Calculated properties

HSE06 on r2SCAN geometries predicts that a Zn atom (bonded to 4 O; 3.89 Å from the defect) at an O vacancy holding one H (charge +1; as H on metal; the missing O was bonded to 2 In, 1 Ga and 1 Zn; nearest metals Ga at 2.0 Å, In at 2.3 Å, Zn at 2.3 Å, In at 2.4 Å and Zn at 3.3 Å) in amorphous InGaZnO4 (remark: such values missed their lab check; a learned potential made the glass; the sign means little, as η is near 1) has a quadrupole coupling C_Q of ⁶⁷Zn of -22.8 MHz.